Q: What does DFT-PBEsol give for IrCoNi2Si8 (space group P2/m)?
A: The density of states within about 0.4 eV of the Fermi level is 0.229 states/eV per atom.

Task: estimate the DFT-PBEsol result for Mn2RuPtAs2 (space group Pmn2_1, #31).
Answer: density of states within about 0.4 eV of the Fermi level 0.506 states/eV per atom, spin polarisation near the Fermi level -13.27 % and largest spin moment on one atom 3.216 μB

Q: What does DFT-PBEsol give for Ga6PAs2Sb3 (space group Pm, #6) (constrained to the In6PAs2Sb3 lattice)?
A: The density of states within about 0.4 eV of the Fermi level is 0.102 states/eV per atom, the shear modulus (Hill average) is 24.97 GPa and the Young's modulus (Hill average) is 51.64 GPa.

Task: estimate the DFT-PBE result for Ta2NbN3 (space group Imm2, #44) (ε = -2.25% along [010], all other strain components zero).
Answer: density of states within about 0.4 eV of the Fermi level 0.090 states/eV per atom

Task: estimate the DFT (LDA) result for Ni3GeSi2 (space group Pm, #6) (+2% [001] uniaxial strain).
Answer: density of states within about 0.4 eV of the Fermi level 0.310 states/eV per atom

Task: estimate the DFT-r2SCAN result for TaNb3V2N6 (space group P3m1, #156) (biaxially strained by +1.5% in the (0001) plane).
Answer: density of states within about 0.4 eV of the Fermi level 0.164 states/eV per atom, energy relative to the unstrained cell 10.29 meV/atom and mean in-plane stress, positive in tension 10.89 GPa

Task: estimate the rev-vdW-DF2 result for InBN2 (space group R32, #155) (external pressure of 12 GPa).
Answer: density of states within about 0.4 eV of the Fermi level 0.115 states/eV per atom

Task: estimate the AM05 result for ZrTa2C3 (space group P-3m1, #164) (ε_biax = +3.6% in the (0001) plane, all other strains zero).
Answer: density of states within about 0.4 eV of the Fermi level 0.297 states/eV per atom

Task: estimate the r2SCAN+rVV10 result for MnFeNi6 (space group Cmmm, #65) (biaxially strained by +1.5% in the (001) plane).
Answer: density of states within about 0.4 eV of the Fermi level 0.498 states/eV per atom, spin polarisation near the Fermi level -39.12 % and largest spin moment on one atom 3.519 μB

Task: estimate the RPBE result for Ga3N2P (space group P63mc).
Answer: density of states within about 0.4 eV of the Fermi level 0.060 states/eV per atom

Task: estimate the DFT (LDA) result for Pb5Ge7 (space group C2, #5) (constrained to the Sn5Ge7 lattice).
Answer: density of states within about 0.4 eV of the Fermi level 0.488 states/eV per atom

Task: estimate the SCAN result for Mg5Co9P7 (space group P-6) (-1% uniaxial strain along [0001]).
Answer: density of states within about 0.4 eV of the Fermi level 0.600 states/eV per atom